DFT results

r2SCAN gives a Ga atom (neighbours O at 1.81, 1.88, 1.89 and 1.93 Å; nearest metal Ga at 3.01 Å; 4.31 Å from the defect) at an O vacancy (charge +1; the missing O was bonded to 3 Ga; nearest metals Ga at 1.7 Å, Ga at 1.9 Å, Ga at 2.5 Å, Ga at 3.0 Å and Ga at 3.5 Å) in Ga₂O₃ in the amorphous phase (remark: a learned potential made the glass; this form is never the stable one in HSE06) a net s spin on the atom (in its PAW sphere) of 0.004 electrons, a net p spin on the atom (in its PAW sphere) of 0.005 electrons and a net d spin on the atom (in its PAW sphere) of 0.001 electrons.

r2SCAN+rVV10 gives SF₄ on the Si(100)-(2×1):H surface, one H on every dimer atom (molecular adsorption, coverage 0.85 nm⁻²) (remark: at best metastable, as a reacted form is lower in r2SCAN+rVV10) a shortest nonbonded distance from adsorbate S to surface H of 2.69 Å and a largest change in S-F bond length on adsorption of 0.032 Å.

HSE06 (relaxed in HSE06) gives oxygen vacancy (V_O) in amorphous indium gallium zinc oxide with In:Ga:Zn = 2:3:1 (remark: a learned potential made the glass; not checked against measurements) a standard deviation over samples of the long-range migration barrier from the deepest site (charge +2) of 0.27 eV.

r2SCAN on r2SCAN+rVV10 geometries gives one HF molecule in amorphous SiBCN containing 8 atomic percent hydrogen (modeled as Si₂₈B₂₄N₅₄C₈H₁₀) (at the minimum-energy site of one simulation cell, centre 2.56 Å from the closest atom of the guest-free glass, closest contact H···N = 1.70 Å) (remark: not checked against measurements; the glass is a bond-switching model; for the intact gas, which may also react with the glass) a solution energy (from the free gas, negative if bound) of -0.60 eV.

transition-state theory on HSE06-D3(BJ)//r2SCAN+rVV10 gives the reaction [C2H3O2]* + HfI4 → I* + [C2H3O2]HfI3 at a full inhibitor layer of acetic acid (bound by AcOH + OH* → C2H3O2* + H2O; 3.4 per nm²) on amorphous SiO₂ with 4.1 OH/nm² (1.45 nm² supercell, gas pressure 10 Pa) (remark: not checked against measurements; one patch of a glass that a learned potential made; the slab has a lower form; with estimated vibrations) a log10 of the rate constant of the reaction from the adsorbed state in s⁻¹ (250 °C) of -7.3.

LAK on r2SCAN geometries gives an In atom (bonded to 5 O; 3.37 Å from the defect) at interstitial H (charge -1; as H on metal; nearest metals Ga at 1.5 Å, Ga at 2.6 Å, Ga at 2.9 Å, In at 2.9 Å and In at 3.3 Å) in In-Ga-O in the amorphous phase (In:Ga at. ratio 2:1) (remark: such values missed their lab check, which had only other elements; a learned potential made the glass; usually not the lowest form at this charge; includes a lasting rearrangement of the glass; the sign means little, as η is near 1) a quadrupole coupling C_Q of ¹¹⁵In of -138 MHz.

r2SCAN predicts that an O atom (bonded to 1 In, 1 Ga and 2 Zn; 3.00 Å from the defect) at an O vacancy (charge +2; the missing O was bonded to 1 In, 1 Ga and 1 Zn; nearest metals Zn at 2.0 Å, Ga at 2.5 Å, In at 2.5 Å, Zn at 3.2 Å and Ga at 3.6 Å) in amorphous 4:2:3 indium-gallium-zinc oxide (remark: such values missed their lab check; a learned potential made the glass) has a quadrupole coupling C_Q of ¹⁷O of -2.22 MHz and a field-gradient asymmetry η of 0.49.

HSE06+rVV10 on r2SCAN+rVV10 geometries gives Na adatom on pristine freestanding monolayer h-BN (landing site, 72 atoms in the sheet supercell) a highest filled level relative to the vacuum (on the atom's side) of -3.21 eV and a lowest empty level relative to the vacuum (on the atom's side) of -1.83 eV.

LAK on r2SCAN geometries predicts that an In atom (bonded to 5 O; to 6 O without the defect; 3.86 Å from the defect) at an O vacancy (charge 0; the missing O was bonded to 3 In and 1 Ga; nearest metals Ga at 1.6 Å, In at 1.8 Å, In at 2.4 Å, In at 2.7 Å and In at 3.4 Å) in amorphous 3:1:1 indium-gallium-zinc oxide (remark: such values missed their lab check, which had only other elements; a learned potential made the glass) has a quadrupole coupling C_Q of ¹¹⁵In of 255 MHz.

r2SCAN+rVV10//rev-vdW-DF2 gives the reaction CoCl2* + Si* → CoCl* + SiCl* on Co/Si-terminated CoSi(100) (remark: the same calculation in rev-vdW-DF2 missed its lab check; the saddle is only one stage's, and another may be higher; the barrier may be too low, as DFT didn't follow the whole path; DFT didn't follow the whole path; the slab's lower magnetic state isn't used; the top lies below the separated reactants or products) an activation barrier from the separately adsorbed reactants of 0.14 eV.

r2SCAN with semicore states gives an In atom (bonded to 5 O at 2.06 to 2.23 Å) in amorphous In-Ga-Zn oxide (In:Ga:Zn = 2:2:1) (defect-free, quenched sample 4) (remark: such values missed their lab check, which had only other elements; a learned potential made the glass; the sign means little, as η is near 1) a quadrupole coupling C_Q of ¹¹⁵In of 169 MHz.

B2GP-PLYP-D3(BJ)//ωB97X-D3(BJ) predicts that the electron-impact fragmentation of LuF₂ gas into the cation LuF⁺ and the atomic anion F⁻ (remark: not checked against measurements) has a thermochemical threshold energy at 0 K of 9.48 eV.

harmonic transition-state theory on rev-vdW-DF2 predicts that the reaction MoOCl4* → MoOCl3* + Cl* on Mo/Si-terminated tetragonal MoSi2(110) (remark: this method missed its lab check on barriers; it probably has a faster way to split) has a log10 of the forward rate constant in s⁻¹ (200 °C) of 11.0, a log10 of the forward rate constant in s⁻¹ (300 °C) of 11.2, a log10 of the forward rate constant in s⁻¹ (400 °C) of 11.4, a log10 of the backward rate constant in s⁻¹ (300 °C, per site at unit coverages) of 4.4 and a log10 of the reaction probability per collision from the gas (300 °C) of 0.0.

r2SCAN+rVV10 predicts that a Cl atom (in Cl3Zr; bonded to Zr) of reacted ZrCl4 (split into Cl3Zr (on Co and Si) and Cl (on Co and Si)) on bare CoSi2(111), ending in a Si-Co-Si trilayer (coverage 0.91 per nm²) (remark: other products may be lower) has a bond length Cl-Zr of 2.35 Å and a height above the adsorbate-free surface's top heavy atom of 3.6 Å.

r2SCAN+rVV10 gives MeSO3H adsorbed on amorphous Al2O3 with 7.2 OH per nm² (molecular adsorption, coverage 0.90 nm⁻²) (remark: one small patch, and a learned potential made the glass; the surface is metastable, as it has a lower form; at best metastable, as a reacted form is lower in r2SCAN+rVV10) a deformation energy of the surface of 0.66 eV, a deformation energy of the adsorbate of 0.52 eV, an interaction energy of the deformed adsorbate and surface of -2.65 eV and a nonlocal dispersion term of the adsorption energy of -0.28 eV.

HSE06 gives free-standing 1T-SnSe₂ monolayer with Mg at the Sn site (remark: one charge is never the lowest in HSE06 (negative U); such values missed their lab check) a transition level above valence band (0/-1) of 1.65 eV, a transition level below conduction band (0/-1) of -0.12 eV, a transition level relative to the vacuum level (0/-1) of -4.93 eV, a transition level above valence band (-1/-2) of 1.11 eV, a transition level below conduction band (-1/-2) of 0.41 eV and a transition level relative to the vacuum level (-1/-2) of -5.47 eV.

DD-r2SCAN gives a vacancy of Si next to interstitial F in zinc-blende SiGe (F-43m) (an ordered alloy, net spin 2 μB at charge -1 and 1 μB at charge -2) (remark: the same atoms are lower as another defect; the spin is unsure) a transition level above valence band (-1/-2) of 1.01 eV and a transition level below conduction band (-1/-2) of 0.08 eV.

PBE0-D3(BJ)/SMD//B3LYP-D4 gives the aq. reaction producing HCl + Si(OH)(OSiH₃)₃ from HOCl + SiH(OSiH₃)₃ (in pure water, 1 M undissociated molecules, continuum solvation only) (remark: checked against only a few measurements) a Gibbs energy of reaction at 25 °C of -353.1 kJ/mol.

r2SCAN predicts that gallium(III) nitride (P6₃mc) (wurtzite phase, (112̄0) biaxial tension, equal in-plane strains, zero stress normal to the plane) has a volume change (at 12% biaxial strain) of 20.6 %.

harmonic transition-state theory on r2SCAN+rVV10//rev-vdW-DF2 predicts that the reaction Ti(N(CH3)2)2(NH)Cl2* → Ti(N(CH3)2)2(HCl)NCl* on N/Ti-terminated TiN(100) (remark: the same calculation in rev-vdW-DF2 missed its lab check on barriers) has a log10 of the forward rate constant in s⁻¹ (200 °C) of -6.7, a log10 of the forward rate constant in s⁻¹ (300 °C) of -3.1, a log10 of the forward rate constant in s⁻¹ (400 °C) of -0.6 and a log10 of the backward rate constant in s⁻¹ (300 °C) of 11.8.

PBEsol (partly with r2SCAN force constants) + T-matrix and Boltzmann transport predicts that Hf-site Be (Be_Hf) in monoclinic hafnium dioxide (P2₁/c) (charge -2, Be relaxed off the site, like an interstitial beside a vacancy, no free-carrier scattering, 1e20 defects/cm³, axes a < b < c) (remark: the same calculation in r2SCAN missed its lab check on dopants that give free carriers; the defect's scattering is probably a little low; the host's anharmonic force constants fit less well than usual) has a lattice thermal conductivity at 300 K (along a) of 9.76 W/(m K), a lattice thermal conductivity at 300 K (along b) of 11.0 W/(m K) and a lattice thermal conductivity at 300 K (perpendicular to a and b) of 8.60 W/(m K).

CCSD(T)//ωB97X-D3(BJ) gives bond scission in a free Se(SiH₃)Cl molecule to form SeCl and SiH₃ (remark: not checked against measurements) a bond dissociation energy at 0 K of 2.98 eV.

r2SCAN gives an In atom (bonded to 6 O at 2.10 to 2.43 Å) in amorphous 10:1:1 indium-gallium-zinc oxide (no defects, quench #3) (remark: such values missed their lab check, which had only other elements; a learned potential made the glass) a quadrupole coupling C_Q of ¹¹⁵In of 254 MHz and a field-gradient asymmetry η of 0.41.

r2SCAN+rVV10//rev-vdW-DF2 gives the reaction dmap* → CH3N(CH3)CH2C(CH3)O* + H* on Si-terminated NiSi2(111) (dmap: 1-dimethylamino-2-propoxide) (remark: the same calculation in rev-vdW-DF2 missed its lab check; the barrier may be too low, as DFT didn't follow the whole path) an activation barrier from the adsorbed reactant of 1.58 eV.

rev-vdW-DF2//r2SCAN+rVV10 predicts that β-phase Si₃N₄(101̄0) with 4.5 NH₂ and 4.5 NH per square nanometre and AlCl₃ adsorbed on it (molecular adsorption, coverage 0.76 nm⁻²) (remark: not checked against measurements) has an adsorption energy (against half a free Al2Cl6 molecule) of -1.85 eV.

ωB97M-V//PBE0-D3(BJ) gives the gas-phase reaction [Bi(OtBu)3]2 → 2 Bi(OtBu)3 (remark: not checked against measurements) a dissociation enthalpy at 298 K of 73.5 kJ/mol, a Gibbs energy of reaction at 298 K and 1 bar of 5 kJ/mol, a Gibbs energy of reaction at 500 K and 1 bar of -45 kJ/mol and a Gibbs energy of reaction at 700 K and 1 bar of -93 kJ/mol.

ωB97M-V//ωB97X-D3(BJ) predicts that gaseous CoOF2 (name: difluorooxocobalt) has an electronic energy of the sextet relative to the quartet of 0.16 eV.

r2SCAN on r2SCAN+rVV10 geometries predicts that one He atom in amorphous InGaZnO4 (at one cell's bottleneck, in a ring of 1 Ga, 2 In, 1 Zn and 4 O atoms, centred 1.52 Å from the nearest atom of the undisturbed glass, closest contact He to O 2.07 Å) (remark: not checked against measurements; a learned potential made the glass) has a barrier to permeation (highest point of the easiest path through the glass, relative to the free gas) of 1.63 eV and a barrier to diffusion (highest point of the easiest path through the glass, relative to the lowest site) of 1.23 eV.

r2SCAN + defect scattering theory predicts that interstitial N (Nᵢ) in Al₈Mo₃ (C2/m) (cell_angle_beta 101) (remark: not checked against measurements; only the initial slope, as a whole at.% may add far less; may not be converged with the cell's size) has a residual resistivity in the dilute limit (averaged over directions) of 6180 μΩ cm per at.%, a residual resistivity in the dilute limit (along a) of 4430 μΩ cm per at.%, a residual resistivity in the dilute limit (along b) of 10200 μΩ cm per at.% and a residual resistivity in the dilute limit (along c) of 4280 μΩ cm per at.%.

optB88-vdW//rev-vdW-DF2 predicts that CH₂CHCCH* → CHCHCCH* + H* on Ru(101̄5) (remark: the same calculation in rev-vdW-DF2 missed its lab check) has an activation barrier from the adsorbed reactant of 0.56 eV and an energy of the transition state relative to the gas-phase reactant of -3.38 eV.

rev-vdW-DF2 gives RhCl(PF₃)₂* dissociation to Rh(PF₃)₂* + Cl* on CH₃/Rh(111) with 6.4 CH₃ species/nm² (supercell area of 1.57 nm²) (remark: this method missed its lab check on clean surfaces' barriers; the saddle has no imaginary mode on a rigid slab) an activation barrier from the adsorbed reactant of 0.33 eV, an energy of the transition state relative to the gas-phase reactant of -2.49 eV and an energy of the transition state less that on the clean surface, both relative to the gas of 0.76 eV.

PBEsol predicts that the polar Pca2₁ phase of Hf₀.₅Zr₀.₅O₂ with 3.12 cat.% Mg and compensating vacancies on 1.56% of O sites ((111) epitaxial film, biaxial strain of -1%, alloy modelled by one Zr₁₆Hf₁₅MgO₆₃ SQS, spatially uniform switching by oxygen transit through the metal planes, via Pbcm) (remark: not checked against measurements) has a switching barrier of 142.4 meV per formula unit, an energy of the reversed state relative to the start, with the dopants left in place of 1.1 meV per formula unit and a spontaneous polarization (half the charge switched along c) of 65.2 μC/cm².